Computed values

MnSc2Hf2N5 (space group C2/m); r²SCAN; largest local moment: 3.97 μB; saturation magnetization: 0.00 T; abs((N_↑ − N_↓)/(N_↑ + N_↓)) at E_F: 0.00 %; FM stabilisation energy against the most favourable competing order: -14 meV per magnetic atom
Eu6ClF13 (space group P2_1/c); r²SCAN (remark: the magnetic order is undecided); largest local moment: 6.58 μB; saturation magnetization: 1.56 T; abs((N_↑ − N_↓)/(N_↑ + N_↓)) at E_F: 100 %; FM stabilisation energy against the most favourable competing order: 0.0 meV per magnetic atom
FeInTeO6 (space group P321); r2SCAN+rVV10; largest local moment: 3.92 μB; saturation magnetization: 0.00 T; FM stabilisation energy against the most favourable competing order: -19 meV per magnetic atom
Ti3Co2Au3 (space group P4/mmm); r²SCAN (remark: the magnetic order is undecided); largest local moment: 1.35 μB; saturation magnetization: 0.00 T; abs((N_↑ − N_↓)/(N_↑ + N_↓)) at E_F: 0.00 %; FM stabilisation energy against the most favourable competing order: 0.0 meV per magnetic atom
Pr12N7F2 (space group C2/m); r²SCAN (remark: 4f moments left out); largest local moment: 0.10 μB; saturation magnetization: 0.08 T; abs((N_↑ − N_↓)/(N_↑ + N_↓)) at E_F: 7 %
SrPu2O4 (space group Pnma); r²SCAN; largest local moment: 4.35 μB; saturation magnetization: 0.00 T; FM stabilisation energy against the most favourable competing order: -2 meV per magnetic atom
HfF3 (space group Pnma); r²SCAN; largest local moment: 0.32 μB; saturation magnetization: 0.00 T; FM stabilisation energy against the most favourable competing order: -19 meV per magnetic atom
ZrCoNiGaAl4 (space group I4mm); r²SCAN (remark: the magnetic order is undecided); largest local moment: 0.96 μB; saturation magnetization: 0.00 T; abs((N_↑ − N_↓)/(N_↑ + N_↓)) at E_F: 0.00 %; FM stabilisation energy against the most favourable competing order: -3 meV per magnetic atom
Ni24OsSi7 (space group Pm-3m); PBEsol (remark: the magnetic order is undecided); largest local moment: 0.18 μB; saturation magnetization: 0.00 T; abs((N_↑ − N_↓)/(N_↑ + N_↓)) at E_F: 0.00 %; FM stabilisation energy against the most favourable competing order: -1 meV per magnetic atom
NbCo4Zn4 (space group I4/mmm); r²SCAN; largest local moment: 1.66 μB; saturation magnetization: 0.00 T; abs((N_↑ − N_↓)/(N_↑ + N_↓)) at E_F: 0.00 %; FM stabilisation energy against the most favourable competing order: -13 meV per magnetic atom
CoInGaO4 (space group P2/m); HSE06; largest local moment: 2.53 μB; saturation magnetization: 0.00 T; FM stabilisation energy against the most favourable competing order: -24 meV per magnetic atom
MgSc5Nb6O24 (space group P-1); r²SCAN (remark: the magnetic order is undecided); largest local moment: 0.73 μB; saturation magnetization: 0.03 T; FM stabilisation energy against the most favourable competing order: 0.0 meV per magnetic atom
Cs9Pd5C5 (space group R-3); r²SCAN (remark: the magnetic order is undecided); largest local moment: 0.02 μB; saturation magnetization: 0.02 T; abs((N_↑ − N_↓)/(N_↑ + N_↓)) at E_F: 100 %
CeThN2 (space group R-3m); r²SCAN (remark: the magnetic order is undecided); largest local moment: 0.66 μB; saturation magnetization: 0.14 T; abs((N_↑ − N_↓)/(N_↑ + N_↓)) at E_F: 35 %; FM stabilisation energy against the most favourable competing order: 2 meV per magnetic atom
Ba6Nd2YMo3O18 (space group C2/m); r2SCAN+U (remark: 4f moments left out); largest local moment: 0.52 μB; saturation magnetization: 0.00 T; FM stabilisation energy against the most favourable competing order: -12 meV per magnetic atom
Co16MoO4(TeO6)4(TeO3)3 (space group P1); r2SCAN+U+rVV10; largest local moment: 2.62 μB; saturation magnetization: 0.19 T; FM stabilisation energy against the most favourable competing order: -10 meV per magnetic atom
Re5CoN2 (space group Pmm2); r²SCAN; largest local moment: 0.99 μB; saturation magnetization: 0.00 T; abs((N_↑ − N_↓)/(N_↑ + N_↓)) at E_F: 0.00 %; FM stabilisation energy against the most favourable competing order: -4.2 meV per magnetic atom
La5RhSn4 (space group Cmcm); r²SCAN; largest local moment: 0.17 μB; saturation magnetization: 0.00 T; abs((N_↑ − N_↓)/(N_↑ + N_↓)) at E_F: 0.00 %; FM stabilisation energy against the most favourable competing order: -5 meV per magnetic atom
MgNiCrO4 (space group P4_122); r2SCAN+U (remark: the magnetic order is undecided); largest local moment: 1.79 μB; saturation magnetization: 0.00 T; FM stabilisation energy against the most favourable competing order: -1 meV per magnetic atom
Ni9Au2O13 (space group P2/m); r²SCAN (remark: the magnetic order is undecided); largest local moment: 1.56 μB; saturation magnetization: 0.03 T; abs((N_↑ − N_↓)/(N_↑ + N_↓)) at E_F: 16 %; FM stabilisation energy against the most favourable competing order: -89 meV per magnetic atom
Bi16HgZr15O56 (space group P1); r²SCAN; largest local moment: 0.24 μB; saturation magnetization: 0.02 T
V2SiO5 (space group P-1); r2SCAN+U; largest local moment: 1.53 μB; saturation magnetization: 0.00 T; FM stabilisation energy against the most favourable competing order: -32 meV per magnetic atom
La4Ni3O10 (space group Cmce); r²SCAN (remark: the magnetic order is undecided); largest local moment: 1.30 μB; saturation magnetization: 0.23 T; abs((N_↑ − N_↓)/(N_↑ + N_↓)) at E_F: 100 %; FM stabilisation energy against the most favourable competing order: 0.0 meV per magnetic atom
CoTiTa3O10 (space group P4_2nm); r²SCAN; largest local moment: 2.09 μB; saturation magnetization: 0.00 T; FM stabilisation energy against the most favourable competing order: -9 meV per magnetic atom
Mo20FeSi42 (space group Immm); r²SCAN (remark: the magnetic order is undecided); largest local moment: 1.70 μB; saturation magnetization: 0.02 T; abs((N_↑ − N_↓)/(N_↑ + N_↓)) at E_F: 9 %; FM stabilisation energy against the most favourable competing order: 2 meV per magnetic atom
CeBiHf6Si8O32 (space group I-4); r²SCAN (remark: the magnetic order is undecided); largest local moment: 0.08 μB; saturation magnetization: 0.01 T; FM stabilisation energy against the most favourable competing order: 1 meV per magnetic atom
GdRhO3 (space group Pnma); r²SCAN (remark: the magnetic order is undecided); largest local moment: 6.84 μB; saturation magnetization: 0.00 T; FM stabilisation energy against the most favourable competing order: -1 meV per magnetic atom
BiCu2O3 (space group P21/m); r2SCAN+U+rVV10; largest local moment: 0.65 μB; saturation magnetization: 0.00 T; FM stabilisation energy against the most favourable competing order: -2 meV per magnetic atom
GdAs31Te16Se32 (space group Cm); r2SCAN+rVV10 (remark: the magnetic order is undecided); largest local moment: 6.98 μB; saturation magnetization: 0.04 T; FM stabilisation energy against the most favourable competing order: 0.0 meV per magnetic atom
TbNb4S8 (space group P6_3/mmc); r²SCAN (remark: 4f moments left out; the magnetic order is undecided); largest local moment: 0.08 μB; saturation magnetization: 0.02 T; abs((N_↑ − N_↓)/(N_↑ + N_↓)) at E_F: 23 %; FM stabilisation energy against the most favourable competing order: 2 meV per magnetic atom
Y3NiPd (space group P2/m); r²SCAN; largest local moment: 0.06 μB; saturation magnetization: 0.02 T; abs((N_↑ − N_↓)/(N_↑ + N_↓)) at E_F: 12 %; FM stabilisation energy against the most favourable competing order: 7 meV per magnetic atom
Zr4In2C3 (space group P-3m1); r2SCAN+rVV10 (remark: the magnetic order is undecided); largest local moment: 0.05 μB; saturation magnetization: 0.03 T; abs((N_↑ − N_↓)/(N_↑ + N_↓)) at E_F: 3 %